{"compound": "strontium thorium hydride (Sr2Th4H13)", "space_group": "P4mm, no. 99", "method": "r2SCAN meta-GGA", "mean atomic volume [Å^3/atom]": 13}
{"compound": "Mn3FeTiN4", "space_group": "Cmm2", "method": "r2SCAN meta-GGA", "mean atomic volume [Å^3/atom]": 12}
{"compound": "yttrium copper germanide (YCu3Ge2)", "space_group": "Cmcm, no. 63", "method": "r2SCAN meta-GGA", "mean atomic volume [Å^3/atom]": 16}
{"compound": "nickel vanadium chloride (NiV2Cl6)", "space_group": "C2/m, no. 12", "method": "r2SCAN+U", "mean atomic volume [Å^3/atom]": 22}
{"compound": "copper vanadium oxide (Cu3VO6)", "space_group": "P-1, no. 2", "method": "r2SCAN+rVV10", "mean atomic volume [Å^3/atom]": 12}
{"compound": "intermetallic Sc2Sn", "space_group": "P-62m, no. 189", "method": "r2SCAN meta-GGA", "mean atomic volume [Å^3/atom]": 24}
{"compound": "SrGaS3", "space_group": "C2", "method": "r2SCAN meta-GGA", "mean atomic volume [Å^3/atom]": 24}
{"compound": "RuSbTe4", "space_group": "P1, no. 1", "method": "r2SCAN+rVV10", "mean atomic volume [Å^3/atom]": 28}